Computed values

Q: What does PBEsol give for a neutral As vacancy (site 1 of 2) in In7P2As2Sb3 (P1) (28-atom cell, from the pure elements)?
A: The formation energy is 2.32 eV.

Task: estimate the HSE06 result for a neutral Ba vacancy in BaPt2P2 (I4/mmm) (25-atom cell, from the pure elements) (remark: doubtful: it includes the strain energy of another functional's geometry).
Answer: formation energy 3.79 eV

Task: estimate the mBEEF result for neutral Bi on the P site (Bi_{P}) in Ba₄PBiO (No. 107) (35-atom host supercell, chemical potentials taken from the elemental phases) (remark: doubtful: it includes the strain energy of another functional's geometry).
Answer: formation energy 0.31 eV

Q: What does PBEsol give for a neutral Au vacancy defect (Vac_{Au}) in Ag₃Au₂ (No. 12) (30-atom supercell, Ag-rich conditions)?
A: The formation energy is 0.91 eV.